When Sr2RuAlO6 (Fm-3m) is calculated with PBEsol (remark: not the ground state), the bulk modulus K is 176 GPa. When Mg3ZnSe4 (P-43m) is calculated with MACE-MPA-0 (machine-learned potential), the bulk modulus K is 49 GPa. We ran PBEsol on tetragonal KGaSnS4 (I-4) and found that its bulk modulus K is 19 GPa. We ran SevenNet-l3i5 (machine-learned potential) on tetragonal K4OBrI (I4mm) and found that its bulk modulus K is 14 GPa. We ran PET-MAD-S 1.6 (machine-learned potential) on orthorhombic Nb2CSi (Imm2) and found that its bulk modulus K is 213 GPa. When MgGa2SeSTe2 (P1) is calculated with MACE-MPA-0 (machine-learned potential), the bulk modulus K is 32 GPa. When tetragonal NiPdIn4 (P4/mmm) is calculated with PET-OMat-S (machine-learned potential), the bulk modulus K is 73 GPa. We ran optPBE-vdW on tetragonal ZrTiPd (P4/nmm) and found that its bulk modulus K is 129 GPa.